triclinic RbAuBr6 (space group P-1, triclinic)
functional: r²SCAN+rVV10
energy separation between the two highest valence bands: 0.06 eV

monoclinic KMgBr2Cl (space group P2_1/m, monoclinic)
functional: r²SCAN+rVV10
energy separation between the two highest valence bands: 0.11 eV

monoclinic Ba2HoPaSb4 (space group P2/m, monoclinic)
functional: r²SCAN+rVV10
energy separation between the two highest valence bands: 0.03 eV

monoclinic CsAgZrSe2S (space group P2_1/m, monoclinic)
functional: r²SCAN+rVV10
energy separation between the two highest valence bands: 0.12 eV